* cerium tritelluride (Cmcm, no. 63): BEEF-vdW spin magnetic moment μ_S on the cerium atom 0.92 Bohr magnetons